Calculated properties

[r²SCAN] ScZrCo2Al in Imm2: ⟨V_Bader⟩(Sc) = 10.9 Å^3, ⟨V_Bader⟩(Zr) = 15.3 Å^3, ⟨V_Bader⟩(Co) = 20.4 Å^3, ⟨V_Bader⟩(Al) = 12.7 Å^3
[r2SCAN+U+rVV10] Hg3VS2F6 in C2/m: electron effective mass along [010] = 4.0 m_e, electron m* at 3° relative to the c axis = 6.7 m_e, electron mass in a direction 3° away from the perpendicular to the b–c plane = 11 m_e
[r2SCAN+SOC] In2S3 in I4_1md: hole-band spin splitting = 0.00 meV, spin splitting of the conduction band = 0.00 meV
[r2SCAN+rVV10] CsAg2Sc3Te6 in C2/m: ⟨V_Bader⟩(Cs) = 41.6 Å^3, ⟨V_Bader⟩(Ag) = 21.9 Å^3, ⟨V_Bader⟩(Sc) = 11.7 Å^3, ⟨V_Bader⟩(Te) = 42.0 Å^3
[r²SCAN] Zr4NiPd in P4/mcc: ⟨V_Bader⟩(Zr) = 18.7 Å^3, ⟨V_Bader⟩(Ni) = 18.8 Å^3, ⟨V_Bader⟩(Pd) = 21.9 Å^3
[r2SCAN+SOC] K4Ru(NO2)6 in R-3: hole-band spin splitting = 0.00 meV, spin-splitting coefficient α_VB = 0.00 eV Å, spin splitting of the conduction band = 0.00 meV, CB spin-splitting coefficient α = 0.00 eV Å
[r²SCAN] Ti6IrGa in Pm-3: Im ε_inter at ħω = 3 eV = 13, Im ε_inter at ħω = 5 eV = 11
[HSE] FrBr2 in I4/mmm: computed energy band gap = 2.62 eV
[r2SCAN+rVV10] Cd3SeS2 in Fdd2: stiffness matrix element C11 = 86.0 GPa, stiffness matrix element C12 = 39.1 GPa, stiffness matrix element C13 = 54.3 GPa, stiffness matrix element C22 = 86.2 GPa, stiffness matrix element C23 = 54.4 GPa, stiffness matrix element C33 = 70.8 GPa
[r²SCAN] Ni2GaSe2S in Cc: EFG V_zz (Ga) = -2.47 ×10²¹ V/m², EFG asymmetry parameter η at the Ga site = 0.88, magnitude of e²qQ/h at the Ga site = 10.2 MHz, highest nuclear quadrupole resonance frequency of gallium = 5.74 MHz, EFG V_zz (S) = 5.10 ×10²¹ V/m², EFG asymmetry parameter η at the S site = 0.82
[r²SCAN] Gd3MgPdCd2Ga2 in Amm2: site-resolved magnetic moment (Ga) = -0.04 Bohr magnetons
[r²SCAN] Ni6Ge2B in P-62m: Ni 3d projected DOS at the Fermi level (states/eV per Ni atom) = 0.51, Ge 4s projected DOS at the Fermi level (states/eV per Ge atom) = 0.065, Ge 4p projected DOS at the Fermi level (states/eV per Ge atom) = 0.27, B 2p projected DOS at the Fermi level (states/eV per B atom) = 0.24
[r²SCAN] Ca4IrZn3 in Pmm2: Im ε_inter at ħω = 3 eV = 6.1, Im ε_inter at ħω = 5 eV = 3.4
[r²SCAN] Zr6Ir5Cu in Immm: CIELAB lightness = 75, a* = 6, CIELAB b* = 13, C* value in CIELAB color space = 15
[r2SCAN+rVV10] SnICl in Pnma: B_0 = 16 GPa
[r²SCAN] Ca3ScRhO6 in R-3c: band-gap shift per unit pressure = 13.4 meV/GPa, computed dE_g/d ln V = -1.77 eV, computed V(∂E_g^dir/∂V) = -2.01 eV, B = 132 GPa
[r²SCAN] MgTaCoRu in F-43m: B/G = 1.74, speed of sound (longitudinal) = 5.45 km s⁻¹, transverse sound velocity = 3.11 km s⁻¹, Debye sound velocity v_D = 3.45 km s⁻¹, T_D = 423 K, glass limit of κ_lat = 1.1 W/m-K
[r²SCAN] Y6AsP2Se3 in C2/m: EFG V_zz (As) = 1.05 ×10²¹ V/m², EFG asymmetry parameter η at the As site = 0.53, magnitude of e²qQ/h at the As site = 7.91 MHz, highest nuclear quadrupole resonance frequency of arsenic = 4.14 MHz, EFG V_zz (P) = 0.42 ×10²¹ V/m², EFG asymmetry parameter η at the P site = 0.30
[r2SCAN+U] Ca2NbVO6 in P-1: stiffness matrix element C11 = 283 GPa, stiffness matrix element C12 = 118 GPa, stiffness matrix element C13 = 121 GPa, stiffness matrix element C22 = 287 GPa, stiffness matrix element C23 = 120 GPa, stiffness matrix element C33 = 314 GPa
[r²SCAN] Nb2VAlB8 in P6/mmm: C_abs/V of a small sphere in water (400–700 nm) = 14 μm²/μm³, C_abs/V of a small sphere in water (700–1350 nm) = 5.5 μm²/μm³
[r2SCAN+U shifted to the HSE06 gap] MnSc2UO8 in Cmmm: long-wavelength index of refraction = 2.27, high-frequency dielectric constant ε_∞ = 5.17, refractive index at 589 nm = 2.38, long-wavelength birefringence = 0.283, birefringence Δn at 589 nm = 0.325, Abbe coefficient = 16
[r2SCAN shifted to the HSE06 gap] CsAcPdO3 in C2/m: long-wavelength index of refraction = 2.15, high-frequency dielectric constant ε_∞ = 4.61, refractive index at 589 nm = 2.25, long-wavelength birefringence = 0.270, birefringence Δn at 589 nm = 0.381, energy at which direct absorption first reaches 1 per micrometre = 3.06 eV
[r2SCAN+rVV10] Tl2PtBr2Cl4 in I4/mmm: density-of-states mass of conduction electrons = 0.55 m_e, effective conduction band density of states (300 K) = 1e+19 cm⁻³, energy separation to the next conduction band = 1.12 eV, effective mass of a hole (m*_h) = 1.6 m_e, hole DOS mass m_dh = 3.3 m_e, hole effective density of states (Nv) at room temperature = 1.5e+20 cm⁻³
[r²SCAN] La2Pt6GaSi in Pmmn: ρλ along the worst axis = 22.1 ×10⁻¹⁶ Ω m²